At the GGA-PBEsol level, the (0001) surface of trigonal CoNi₃Cu₂ (space group P3̄m1) (12.2 Å thin film) shows a work function Φ of 5.32 eV.
According to GGA-PBEsol, monoclinic PtPdSi (space group Cm) has a lattice constant a of 6.471 Å, a lattice parameter b of 11.20 Å and a c-axis lattice parameter of 3.498 Å.
According to r²SCAN, monoclinic LaNi₄Zn₈ (space group C2/m) has a density of electronic states g(E) within roughly 0.4 eV on either side of the Fermi level of 0.538 states/eV per atom.
At the r²SCAN level, the (110) surface of cubic Cs₂PtF₆ (space group Fm3̄m) (12.7 Å thin film) shows a CBM depth below vacuum of 4.02 eV.
According to GGA-PBEsol, the (110) surface of monoclinic Pd₂Au₃CuSn₆ (space group C2/m) (4.1 Å thin film) has a work function Φ of 4.19 eV.
According to LDA, the (001) surface of cubic BaAgSi (space group P2₁3) (13.6 Å thin film) (remark: doubtful: it includes the strain energy of another functional's geometry) has a γ_surf of 0.90 J/m².
At the TASK level, the (001) surface of monoclinic MgAgF₄ (space group P2₁/c) (10.8 Å thin film) shows a work function Φ of 6.93 eV.
At the HISS level, Ba4AgGe (space group C2/c) shows a theoretical bandgap energy of 0.00 eV.
At the GGA-PBEsol level, hexagonal ScRuIn (space group P6̄2m) shows a lowest optical-branch frequency at the BZ center (negative for an imaginary mode) of 62.98 cm⁻¹.
According to LDA, a two-dimensional structure of monoclinic ordered ZrSe₁.₅Te₀.₅ (space group Cc) (2-layer stack) has a CBM depth below vacuum of 5.34 eV.
At the LDA level, a thin film exposing the (0001) face of YbAl₂Ge₂ (≈14 Å thick, Al → In substitution at the outermost Al sites) (remark: doubtful) shows a density of electronic states g(E) within roughly 0.2 eV on either side of the Fermi level of 0.705 states/eV per atom.
At the MACE-MPA-0 (machine-learned potential) level, triclinic RbSnCl₂I (space group P1̄) shows a Hill-averaged shear modulus G_H of 2.94 GPa, an isotropic Young's modulus in the Voigt–Reuss–Hill (VRH) scheme of 7.84 GPa, a VRH Poisson's ratio of 0.332, a polycrystalline longitudinal sound velocity of 1.875 km/s, a polycrystalline transverse sound velocity of 0.940 km/s and a Debye temperature (elastic) of 91.71 K.